DFT results

[PBEsol] trigonal Ca3TaTi2O9 (space group P-3m1): electronic DOS in a window of about ±0.4 eV centered on the Fermi energy = 0.188 states/eV per atom